Task: estimate the HSE06 result for the N_O-Mg_Zr complex in monoclinic zirconium dioxide (charge 0, spin 1/2, on the O site with 3 Zr at a mean 2.09 Å, about C1 symmetry, nucleus: Zr with 7 O at 2.06 to 2.28 Å, 3.02 Å from the atom with the most spin).
Answer: ⁹¹Zr nuclear quadrupole coupling constant (NQCC) 34.4 MHz, η_Q 0.43, atomic spin population (Voronoi partitioning) 0.008 electrons, s-orbital spin population in the atom's PAW sphere 0.003 electrons, p-projected spin magnetization within the atom's PAW sphere 0.001 electrons and integrated d spin density inside the atomic PAW sphere 0.005 electrons